| compound | space group | system | method | remark | result |
|---|---|---|---|---|---|
| cluster of 4 titanium atoms on a silanized, (101)-oriented α-cristobalite SiO2 substrate with 2.4 trimethylsilyloxy and 2.4 OH groups per square nanometre | - | lowest-energy structure lying parallel to the surface | r2SCAN+rVV10 | may include a change of the surface itself; a lower flat form between the capping groups may have been missed; the flat form may be barely stable, or a saddle | min. d(Ti–Ti), intracluster 2.30 Å; shortest distance to a surface H atom 2.04 Å; net Bader charge of the cluster 0.34 e; sum of the Hirshfeld spin moments of the cluster atoms 2.0 μB; metal–support adhesion energy of the whole cluster, with the free cluster held in its adsorbed shape (positive if bound) 0.84 eV |
| HfZrO4 | Pc | Mg on Hf's site next to W on Hf's site, polar orthorhombic phase, Hf and Zr in alternate (001) planes, charge +1, spin 1/2, about C1 symmetry, nucleus: Zr with 7 O at 2.02 to 2.28 Å, 2.28 Å from the atom with the most spin | hybrid DFT (HSE06) | the isotropic part is numerically unsure by about 3 MHz; the isotropic part lacks core polarization | ⁹¹Zr isotropic hyperfine coupling constant 10.3 MHz |
| O vacancy with added N near the interface of monoclinic HfO2(001) on amorphous SiO2 | - | 2.5 Å from interface 1 in m-HfO2 | hybrid DFT (HSE06) | one site in one model; this method missed its lab check | isotropic hyperfine coupling constant A_iso of the 14N nucleus with the most spin density, charge state +2 26.7 MHz |
| CH3I adsorbed on the (131) surface of C54-phase TiSi2 with mixed Si/Ti termination (lattice parameters a < b < c) | - | - | optB88-vdW//rev-vdW-DF2 | the same calculation in rev-vdW-DF2 missed its lab check | adsorption energy ΔE_ads (exothermic negative) -1.13 eV; formation energy taking CH4(g), HI(g) and H2(g) as reference states -0.50 eV |